DFT results

compound & space group & method & lowest ω$_{opt}$(Γ) (< 0 if imaginary) [cm⁻¹] \\
\hline
Mo$_4$SnGeC$_2$ & #187 & PET-MAD-S 1.6 (machine-learned potential) & 72.20 \\
LaYGa$_2$Si$_2$ & #164 & PET-OMat-S (machine-learned potential) & 104.0 \\